Calculated properties

Compound	Case	Method	Remark	Fermi level above the valence band edge [eV]	Rise of the absorption edge [eV]	Optical effective mass of the electrons [m_e]	Unscreened plasma energy [eV]
In-site-doped In2O3 (Ia-3) with [Zr]/([Zr] + [In]) = 3.12% (9.5×10²⁰ cm⁻³)	ordered neutral dopants, site CN = 6 (O neighbors), undoped-host lattice (r2SCAN), site sym. 2, w/o SOC	TASK on r2SCAN geometries	the same calculation in HSE06 missed its lab check; another form is close in energy, and other methods may prefer it	3.817	1.162	0.405	1.80